Task: estimate the r²SCAN+rVV10 result for Cs₃KMo₂S₈ (P3̄m1, trigonal).
Answer: effective mass of conduction electrons within the a–b plane 1.7 mₑ and me* along c 3.1 mₑ

Task: estimate the r2SCAN result for K₉Sm₃Si₁₂O₃₂F₂ (P1̄, triclinic).
Answer: CBM effective mass 0.53 mₑ

Task: estimate the r²SCAN+rVV10 result for CuAu-ordered copper indium ditelluride (P4̄m2, tetragonal).
Answer: elastic constant C11 86.5 GPa, elastic constant C12 26.2 GPa, elastic constant C13 43.7 GPa, elastic constant C33 71.4 GPa, elastic constant C44 29.2 GPa and elastic constant C66 13.0 GPa

Task: estimate the HSE06 result for Ce₂W₃O₁₂ (C2/c, monoclinic).
Answer: calculated Eg 3.07 eV

Task: estimate the r2SCAN result for IrCu2Zn5 (I4/mmm).
Answer: interband imaginary permittivity ε″ at 3 eV 12 and interband imaginary permittivity ε″ at 5 eV 8.6

Q: What does r²SCAN+U+rVV10 give for VICl (C2/m, monoclinic)?
A: The effective mass of electrons in the layer plane is 2.2 mₑ, the DOS effective mass md* of the conduction band is 2.9 mₑ, the conduction-band effective DOS at 300 K is 1.3e+20 cm⁻³, the energy separation to the next conduction band of the same spin is 0.01 eV, the hole effective mass is 11 mₑ and the in-plane hole effective mass is 10 mₑ.

Q: What does r2SCAN give for Sc₃Au₂Zn₂ (Cmmm, orthorhombic)?
A: The reflectivity for light of wavelength 450 nm is 37 %, the reflectivity for light of wavelength 550 nm is 44 %, the reflectivity for light of wavelength 633 nm is 55 % and the reflectivity for light of wavelength 650 nm is 59 %.

Q: What does r2SCAN give for perovskite LaErO₃ (remark: 4f levels left out)?
A: The convex hull distance ΔE_hull is 4 meV per atom and the density ρ is 7.89 g/cc.